{"compound": "unsupported 8-cation-layer ZrO2 (011) slab cleaved from the centrosymmetric orthorhombic Pbcn phase", "system": "indexed on a 5.0 × 5.6 × 5.2 Å cell, with 3 H2O taken up on each face per 38 Å² cell", "method": "r2SCAN on r2SCAN+rVV10 geometries", "remark": "not checked against measurements", "parent-crystal ΔE vs. bulk monoclinic (P21/c) [meV per cation]": 125.9}
{"compound": "freestanding (110)-oriented HfO2 thin film 3 cation layers thick, cut from the ferroelectric orthorhombic Pca2_1 phase", "system": "polar axis c, bare", "method": "PBEsol on r2SCAN+rVV10 geometries", "remark": "not checked against measurements", "parent-crystal ΔE vs. bulk monoclinic (P21/c) [meV per cation]": 60.0}
{"compound": "unsupported 4-cation-layer Hf0.5Zr0.5O2 (001) slab cleaved from the monoclinic P21/c phase", "system": "Hf and Zr in alternate planes, in-plane lattice relaxed, with areas as cut, bare", "method": "one-shot HSE06 on r2SCAN+rVV10 orbitals and geometries", "remark": "not checked against measurements", "parent-crystal ΔE vs. bulk monoclinic (P21/c) [meV per cation]": 0.1}